formula  space group  system  theory  remark  result
SrAu$_2$In$_2$  #62  r2SCAN-optimized geometry with lattice parameters b < a < c  r2SCAN + spin-orbit coupling + Boltzmann transport with a constant mean free path  the same calculation in r2SCAN missed its lab check  apparent carrier density from the size of the mean Hall coefficient at 295 K 16.8 ×10²² cm⁻³; Hall mobility at 295 K per nm of mean free path 0.163 cm²/(V s)
gas-phase dissociation GaBr3(SMe2) → GaBr2(SMe2) + Br  -  -  r2SCAN-D4//ωB97X-D3(BJ)  not checked against measurements  bond dissociation energy at 0 K 3.72 eV
Ta at the Σ11 (113)[1-10] symmetric tilt grain boundary in fcc Ir  -  substituting for Ir, 2.72 solute atoms per nm²  LAK + Landauer transport  the same calculation in r2SCAN missed its lab check on pure metals' clean boundaries; may not be converged  specific resistance added to the clean boundary's 0.158 fΩ m²; specific resistance 0.456 fΩ m²; mean electron reflection probability 47.8 %; Landauer conductance per area 1.047 ×10¹⁵ S/m²
4H-silicon carbide  -  manganese substituting for carbon, lattice site of multiplicity 2 and Wyckoff letter a, bonded to 4 Si, bond lengths averaging 1.89 Å  DD-RSH-CAM  this method missed its lab check on levels  zero phonon line (hole capture at charge +1) 1.92 eV; relaxation energy (hole capture at charge +1) 0.56 eV; mean phonon energy (hole capture at charge +1) 55 meV; lower bound on the Huang Rhys factor (hole capture at charge +1) 10.2; classical barrier to nonradiative capture (hole capture at charge +1) 0.84 eV; emission peak if radiative (hole capture at charge +1) 1.37 eV
silicon–lutetium neutral-atom pair in isolation  -  lowest-lying state found, classical elastic scattering, repulsive part of the interaction, vs. relative kinetic energy  scalar-relativistic r2SCAN  not checked against measurements  momentum-transfer cross section (at 100 eV) 3.91 Å²; momentum-transfer cross section (at 300 eV) 2.38 Å²; momentum-transfer cross section (at 1000 eV) 1.22 Å²; momentum-transfer cross section (at 3000 eV) 0.619 Å²
V_Si on Si-terminated C40-NbSi$_2$(10-10)  -  terminating atoms displaced, lowest energy found at the periodicity of the truncated bulk  DFT-r2SCAN  not checked against measurements  Vineyard attempt frequency (across [010]) 100 THz; magnitude of the saddle's imaginary frequency (across [010]) 4.2 THz
tantalum nitride  #187  C hopping between interstitial positions, host N pushed off its site and replaced by C in the relaxed initial state  DFT-r2SCAN  not checked against measurements; a lower path may have been missed  migration barrier for diffusion within the (001) plane (without zero-point energy) 2.76 eV; migration barrier for diffusion within the (001) plane (with zero-point energy) 2.68 eV
hydroxylated monoclinic ZrO2(-111), with 2.3 terminal OH, 2.3 bridging OH and 2.3 H2O per nm²  -  etch step *Zr + *OH + HCl(g) → *Zr-Cl + H2O(g) (HCl turning OH into H2O), 1.33 nm² surface cell  r2SCAN+rVV10  -  change in the cell's outward dipole (after the step, with any gaseous product gone, from the surface before the step) -0.17 e Å
β-Si3N4(0001) with 6.0 NH2 and 6.0 NH per nm²  -  band of the symmetric N-H stretch of NH2 bonded to Si (one mode per cell) at the reacting site before the step N-HfCl3* + NH3 → N-HfCl2(NH2)* + HCl (earlier: HfCl4 binds at N-H and loses Cl as HCl), 1.5 nm² cell  r2SCAN+rVV10  not checked against measurements  infrared intensity (per cell, field normal to the surface) 3.1 km/mol
TaHCl$_2$⁻ + Cl dissociation channel of electron attachment to an isolated TaHCl$_3$ molecule  -  -  PBE0-D3(BJ)//ωB97X-D3(BJ)  not checked against measurements; a ground state's spin is unsure  thermochemical threshold energy at 0 K 3.44 eV
the reactant complex of the gas-phase protolysis Ir(EtCp)(chd) + HCOOH → Ir(HCOO)(chd) + EtCpH  -  singlet; EtCpH: 1-ethylcyclopentadiene, chd: 1,3-cyclohexadiene  ωB97X-D3(BJ)  -  H-C distance (bond that the reaction forms) 2.63 Å; H-C Mayer bond order (bond that the reaction forms) 0.02
the reaction AlH(CH3)2I* + Cu* → Al(CH3)2I* + CuH* on Al-terminated θ-CuAl2(001)  -  -  harmonic transition-state theory on RPBE//rev-vdW-DF2  only an estimate, as no saddle converged  log10 of the backward rate constant in s⁻¹ (300 °C, per site at unit coverages) 2.1
amorphous oxide with a metal composition of In:Ga:Zn = 4:1:1  -  H atom (neighbours In at 1.75 Å (which has 5 O), In at 2.05 Å (6 O); nearest O at 2.25 and 2.54 Å) at interstitial H (charge -1; as H on metal; nearest metals In at 1.7 Å, In at 2.1 Å, In at 3.1 Å, Ga at 3.2 Å and Ga at 3.4 Å)  LAK on r2SCAN geometries  such values missed their lab check, which had only other elements; a learned potential made the glass; usually not the lowest form at this charge  quadrupole coupling C_Q of ²H 0.076 MHz; field-gradient asymmetry η 0.14
zinc blende AlN with Zn on 8.33% of the cation sites and Ti on 8.33% of the cation sites  -  stress-free, one quasi-random Al40Zn4Ti4N48 cell  r2SCAN+rVV10  not checked against measurements  energy relative to the wurtzite phase 28.1 meV per formula unit
amorphous InGaZnO4  -  O atom (bonded to 1 In, 1 Ga and 1 Zn; 3.21 Å from the defect) at an O vacancy holding one H (charge +1; as H on metal; the missing O was bonded to 2 Ga and 1 Zn; nearest metals Ga at 1.8 Å, Zn at 2.0 Å, Ga at 2.8 Å, Zn at 3.2 Å and In at 3.3 Å)  HSE06 on r2SCAN geometries  such values missed their lab check; a learned potential made the glass  quadrupole coupling C_Q of ¹⁷O 3.93 MHz
gas-phase reaction [GaH]2 → 2 GaH  -  -  a collision-limit estimate on ωB97M(2)//PBE0-D3(BJ)  not checked against measurements  log10 of an upper bound on the high-pressure rate constant in s⁻¹ (200 °C) 3.5; log10 of an upper bound on the high-pressure rate constant in s⁻¹ (300 °C) 5.6; log10 of an upper bound on the high-pressure rate constant in s⁻¹ (400 °C) 7.1
cleavage of the Y–O bond by aqueous F⁻ in the Y(OH)$_2$(H$_2$O)-OY(OH)$_2$(H$_2$O) cluster model of Y$_2$O$_3$  -  explicit solvation by 3 further H2O, 1 mol dm⁻³ etchant, mechanism in which the metal first coordinates the new ligand  ωB97M-V/SMD//B3LYP-D4  this method missed its lab check; the change with temperature is unreliable; the metal has fewer neighbors than in many solids, so may react far more easily than its film; the metal may hold too few waters; ωB97M-V's barriers on metals are below measured ones; forms with a further bridge, which can be much lower, were left out  Gibbs energy barrier at 80 °C (largest rise from the reactants or any minimum reached first) 72.5 kJ/mol; log10 of the Eyring rate per bond in s⁻¹ (80 °C, 1 mol/L of etchant) 2.1
monoclinic HfO2  P21/c  La on Hf's site, charge -1, no free-carrier scattering, averaged over directions  r2SCAN + T-matrix and Boltzmann transport  this method missed its lab check on dopants that give free carriers; the defect's scattering is probably a little low; the host's anharmonic force constants fit less well than usual  lattice thermal conductivity at 300 K (1e17 defects/cm³) 13.0 W/(m K); lattice thermal conductivity at 300 K (1e18 defects/cm³) 13.0 W/(m K); lattice thermal conductivity at 300 K (1e19 defects/cm³) 12.7 W/(m K); lattice thermal conductivity at 300 K (1e20 defects/cm³) 10.9 W/(m K); lattice thermal conductivity at 300 K (1e21 defects/cm³) 5.98 W/(m K)
amorphous In-Ga-Zn oxide (In:Ga:Zn = 3:1:2)  -  O atom (bonded to 3 In and 1 Zn; 3.40 Å from the defect) at an O vacancy holding one H (charge +1; as H on metal; the missing O was bonded to 3 In; nearest metals In at 2.0 Å, In at 2.0 Å, In at 2.2 Å, Ga at 3.5 Å and Zn at 3.7 Å)  LAK on r2SCAN geometries  such values missed their lab check; a learned potential made the glass  quadrupole coupling C_Q of ¹⁷O 1.19 MHz
dehydrated amorphous SiO$_2$ with strained, exposed Si sites and 1.4 free OH/nm²  -  surface Si atom (bonded to 4 O, and to O of the adsorbate; 1.5 Å below the adsorbate-free surface's top heavy atom) beside intact adsorbed MeSO3H, surface concentration Γ = 0.69 nm⁻²  r2SCAN on r2SCAN+rVV10 geometries  one small patch, and a learned potential made the glass; the surface is metastable, as it has a lower form; at best metastable, as a reacted form is lower  Bader charge of Si (ground state) 3.23 e; Bader charge of Si (with the core hole, counting its charge) 3.37 e
clean Mo(110) surface  -  F atom (bonded to Mo, and to Mo of the surface; F-Mo 2.14 Å, F-surface Mo 2.03 Å; one of 2 alike) of intact adsorbed MoF6, surface concentration Γ = 0.89 nm⁻²  RPBE ΔSCF on r2SCAN+rVV10 geometries  its lab check passed, but had no case like this; at best metastable, as a reacted form is lower  core-level F 1s binding energy (from the Fermi level, calibrated to one measured line) 684.22 eV
gallium nitride  -  H$_{i}$–Fe$_{Ga}$ center, charge 0, spin 2, about Cs symmetry, nucleus: H with 1 N at 1.02 Å and 1 Fe at 1.87 Å, part of the defect, 1.87 Å from the atom with the most spin  DFT-HSE06  -  isotropic ¹H hyperfine coupling a 0.28 MHz; axial ¹H hyperfine coupling b (A∥ = a + 2b) 9.53 MHz; net spin on the atom (in its Voronoi cell) 0.009 electrons; net p spin on the atom (in its PAW sphere) -0.003 electrons
polar orthorhombic (Pca21) HfO$_2$ with Al on 6.25% of the cation sites and compensating vacancies on 1.56% of the O sites  -  (001) epitaxial film, -2% biaxial strain, alloy modeled by one Hf$_{30}$Al$_2$O$_{63}$ SQS, polarization reversal of 32 formula units along the lowest path found without constraints  DFT-PBEsol  not checked against measurements; the path passes a structure below both polar states  switching barrier 34.4 meV per formula unit
reaction CH3C(CH2)CH2* → tmm* + H* on Ru/Si-terminated CsCl-type RuSi(110)  -  tmm: trimethylenemethane  rev-vdW-DF2  -  C-H distance in the transition state (breaking bond) 1.57 Å; magnitude of the transition state's imaginary frequency (rigid slab) 767 cm-1; net Bader charge on the adsorbate in the transition state -0.77 e; zero-point correction to the forward barrier -0.13 eV